First-principles data

Q: What does r²SCAN+U give for Li4CoMn3O8 (C2/m)?
A: The energy above hull is 40 meV/atom and the density is 4.38 g/cm³.

Task: estimate the HSE06 result for NaSb(SO4)2 (C2/m).
Answer: calculated least direct gap 4.84 eV, calculated band gap with spin-orbit coupling 4.63 eV and calculated least direct gap with spin-orbit coupling 4.72 eV